bare θ-TaN(0001), Ta-terminated, etch step CF4(g) → CF3 (on 3 Ta) + F (on 3 Ta) (CF4 breaking its C-F bond), 0.89 nm² surface cell
functional: r2SCAN+rVV10
remark: a structure isn't fully relaxed; the surface is metastable, as it has a lower form
Bader charge of the reacting Ta atom at the transition state: 0.87 e
Bader charge of the reacting C atom at the transition state: 2.42 e
Bader charge of the reacting F atom at the transition state: -0.71 e

uncovered Ta(110) surface, reaction Ni(CO)4 → Ni(CO)3* + CO* (dissociative adsorption), 1.23 nm² surface cell
functional: r2SCAN+rVV10
Bader charge of the reacting Ta atom at the transition state: 0.88 e
Bader charge of the reacting Ni atom at the transition state: 0.35 e
Bader charge of the reacting C atom at the transition state: -0.36 e